ζ-Sn₃Cu₁₀(10-10) surface (P6₃/m, #176) by DFT (r2SCAN) -> work function 4.69 eV
Zn₃Cu₂Ca(0001) surface (P6/mmm, #191) by DFT (r2SCAN) -> adsorption energy of whole H2O in r2SCAN -0.74 eV
NiCaGe₂(110) surface (Cmcm, #63) by RPBE -> adsorption energy of H by RPBE 0.06 eV, adsorption energy of S by RPBE -1.544 eV, adsorption energy of H less that of S by RPBE 1.60 eV
MgBeSn2P4 (I-4), Sc on Sn's site by a hydrogen-like model (on r2SCAN's band mass) (remark: a hydrogen-like estimate) -> defect's acceptor level, above the valence-band top 0.05 eV, defect's deepest level, from the nearer band edge 0.05 eV
8H-SiC (P63mc), (11-20) surface, atoms: as cut by r2SCAN+rVV10 -> semilocal ionisation energy 6.03 eV, semilocal electron affinity 3.93 eV; vs expt.: SiC (4H, P63mc): electron affinity 3.2 eV; SiC (cubic, F-43m): ionisation energy 7 eV (photoemission threshold)
Al₃Ag₆Mg(101) surface (P2₁/m, #11) by DFT (r2SCAN) -> work function 4.30 eV
Mg2Cu (Fddd), (013) surface by DFT (r2SCAN) -> surface energy 1.02 J/m2
BeIr₂Tb₂ (C2/c, #15) by DFT (r2SCAN) (remark: 4f moments left out) -> net moment 0.00 μB/atom